Calculated properties

| Crystal | Space group | Case | Theory | Result |
|---|---|---|---|---|
| CuGa5S8 | No. 111 | - | r2SCAN meta-GGA | phonon cutoff frequency 405 1/cm; highest Γ-point LO phonon wavenumber 398 1/cm; first moment of the normalized phonon density of states 226 1/cm; equivalent Debye temperature for the first phonon frequency moment 434 K; largest frequency gap in the phonon band structure 11 1/cm; energy of zero-point lattice vibrations 42.1 meV atom⁻¹ |
| Ga2CrS4 | No. 2 | temp. 300 K | r2SCAN+rVV10 | lattice thermal conductivity along the a axis within a single 100 nm grain 9.4 W m-1 K-1; lattice thermal conductivity κL of an individual 100 nm crystallite along the b axis 7.4 W m-1 K-1; lattice thermal conductivity along the c axis within a single 100 nm grain 0.74 W m-1 K-1 |
| Sr4SbPO | I4mm | - | r2SCAN+rVV10 | shortest Sr–O bond length 2.44 angstrom; shortest Sr–P bond length 3.05 angstrom; shortest Sr–Sb bond length 3.31 angstrom |
| Mo5Ge3 | No. 140 | - | r2SCAN meta-GGA | phonon free energy at 50 K 34 meV atom⁻¹; phonon free energy at 100 K 32 meV atom⁻¹; phonon free energy at 200 K 16 meV atom⁻¹; phonon free energy at 298 K -11 meV atom⁻¹; phonon free energy at 600 K -134 meV atom⁻¹; phonon free energy at 1000 K -358 meV atom⁻¹ |
| C2H6N4NaO4P | C2/c | - | HSE06 hybrid DFT | optical permittivity ε_opt 2.44; optical index n 1.56; birefringence magnitude 0.079; below-gap reflectance 0.048; electronic polarizability volume 13.1 Å³ per formula unit |
| YCu2O4 | No. 15 | temp. 600 K | r2SCAN meta-GGA | median mean free path Λ of thermal energy carriers 31 nm; median phonon group velocity (heat-carrying modes) 3.3 km s⁻¹; median lifetime of heat-carrying phonons 8.3 ps |
| SrGeSe3 | C2/m | - | r2SCAN+rVV10 and r2SCAN | dimensionless Fröhlich coupling strength for electrons 1.01; Eb (electron polaron) 21 meV; electron polaron effective mass 0.30 m_e; hole–LO-phonon Fröhlich coupling αh 1.74; polaron binding energy for holes 36 meV; hole-polaron mass m_pol 1.0 m_e |
| Ta5Se2 | I4/mmm | - | PBEsol+SOC | electrical resistivity along the a axis at 300 K 31 μΩ·cm; c-axis resistivity at 300 K 120 μΩ·cm |
| HgZn2S3 | No. 43 | - | HSE06 hybrid DFT | optical permittivity ε_opt 5.87; optical index n 2.42; birefringence magnitude 0.021; below-gap reflectance 0.173; electronic polarizability volume 19.0 Å³ per formula unit |
| AuCu3-type LaSn3 | - | - | r2SCAN meta-GGA | Raman scattering efficiency of the most intense mode 0 ×10⁻⁹ per cm per sr; total Raman scattering efficiency 0 ×10⁻⁹ per cm per sr |
| Hf2Nb2Zn | No. 139 | - | r2SCAN meta-GGA | superconducting pairing gap 1.1 meV; spread in the pairing gap Δ 41 %; London magnetic penetration depth 52 nm; SC coherence length (ξ) 43 nm; renormalized Sommerfeld coefficient γ0(1 + λep) 24 mJ/(K² mol of formula units); N(EF) for both spins 1.09 per eV per atom |
| ZnNi2IrO6 | No. 146 | temp. 300 K | r2SCAN+U | lattice component of thermal conductivity (κl) 7.3 W m-1 K-1; isotopically pure lattice thermal conductivity 7.4 W m-1 K-1; κL at 100 nm grain size 4.4 W m-1 K-1; lattice thermal diffusivity 2.4 mm²/s; volumetric heat capacity at constant volume 3.12 MJ/(m³ K); heat-capacity-weighted anharmonic linewidth (% of frequency) 1.8 |